Simulation summary

Q: What does PBEsol give for the (100) surface plane of Cs2RbMnO4 (space group Imm2, no. 44) (12.5 Å film)?
A: The magnetic moment is 0.25 μB/atom.

Task: estimate the HSE06+D3(BJ) result for GeS2 (space group P42/nmc, no. 137).
Answer: hole mass (harmonic mean over directions) 1.104 m_e

Task: estimate the CHGNet 0.3.0+D3(BJ) (machine-learned potential) result for epsilon-InSe (space group P-6m2).
Answer: volume 29.1 Å³/atom

Task: estimate the r2SCAN+SOC result for SrMg4 (space group I4/m) (remark: doubtful: it includes the strain energy of another functional's geometry).
Answer: formation energy 0.01 eV/atom

Task: estimate the r2SCAN+SOC result for Al substituting for Pt in Y4Rh3Pt (space group P4/mmm) (1 in 4) (remark: doubtful: it includes the strain energy of another functional's geometry).
Answer: substitution energy 1.90 eV

Task: estimate the r2SCAN result for Cu2ZnSiSe2Te2 (space group Fmm2).
Answer: formation energy -0.34 eV/atom

Task: estimate the PBEsol result for BaLa3Mg10Si6 (space group I4mm, no. 107).
Answer: volume 22.8 Å³/atom

Q: What does r2SCAN give for Mn_Sn in černýite (Cu2CdSnS4) (1 in 4)?
A: The net spin moment of the cell is 3 μB and the largest spin moment on one atom is 3.886 μB.

Q: What does HSE06 give for Pt_Ir in V2MoIr (space group Fm-3m, no. 225) (1 in 8)?
A: The substitution energy is 0.60 eV.

Q: What does mBEEF give for the (110) surface plane of TiV2Cr (space group P4/mmm, no. 123) (8.3 Å film)?
A: The density of states within about 0.2 eV of the Fermi level is 1.026 states/eV per atom.

Task: estimate the HSE06 result for the (10-10) surface plane of Ca2Pd6Sb3 (space group P-62m, no. 189) (13.2 Å film) (remark: doubtful: it includes the strain energy of another functional's geometry).
Answer: surface energy 0.64 J/m2

Task: estimate the r2SCAN result for Ir_Ru in Ti4RuAlN2 (space group P-6m2, no. 187) (1 in 4).
Answer: substitution energy -0.80 eV